DFT results

When TeAt in P-1 is calculated with BEEF-vdW (remark: doubtful: it relaxed to a cell whose proportions differ from the given one's by over 8%; without LO-TO splitting), the maximum zone-center phonon frequency (no LO-TO splitting) is 162 1/cm.

We ran r²SCAN on rhombohedral lanthanum aluminate in R-3c (-0.8% uniaxial strain along [0001]) (remark: without LO-TO splitting) and found that its maximum zone-center phonon frequency (no LO-TO splitting) is 772 1/cm.

When L12 Fe3Ga in Pm-3m (+1% biaxial strain in the (001) plane) is calculated with vdW-DF2 (remark: without LO-TO splitting), the maximum zone-center phonon frequency (no LO-TO splitting) is 260 1/cm.

We ran GAM on NiAs-type SnIr (at 1.5 GPa) (remark: without LO-TO splitting) and found that its maximum zone-center phonon frequency (no LO-TO splitting) is 162 1/cm.

When Mg7Sn in Fm-3m is calculated with LDA (remark: without LO-TO splitting), the maximum zone-center phonon frequency (no LO-TO splitting) is 261 1/cm.

We ran HISS on Ni2TaSi3 in P-4m2 (remark: without LO-TO splitting) and found that its maximum zone-center phonon frequency (no LO-TO splitting) is 387 1/cm.

When PtS (platinum(II) sulfide) in P4_2/m (+0.75% biaxial strain in the (001) plane) is calculated with GFN1-xTB (tight binding) (remark: without LO-TO splitting), the maximum zone-center phonon frequency (no LO-TO splitting) is 367 1/cm.

When RbCsPtC2 in P3m1 is calculated with LDA (remark: without LO-TO splitting), the maximum zone-center phonon frequency (no LO-TO splitting) is 1829 1/cm.

When YSrSi in I4/mmm is calculated with PET-OMAD-S (machine-learned potential) (remark: without LO-TO splitting), the maximum zone-center phonon frequency (no LO-TO splitting) is 252 1/cm.

When Rh2CuAl2 in P3m1 is calculated with GGA-PBEsol (remark: without LO-TO splitting), the maximum zone-center phonon frequency (no LO-TO splitting) is 362 1/cm.

We ran MACE-MPA-0 (machine-learned potential) on SiSn in P6_3mc (-1% biaxial strain in the (0001) plane) (remark: without LO-TO splitting) and found that its maximum zone-center phonon frequency (no LO-TO splitting) is 311 1/cm.

When SnIn in P6_3/mmc is calculated with HSE (remark: without LO-TO splitting), the maximum zone-center phonon frequency (no LO-TO splitting) is 129 1/cm.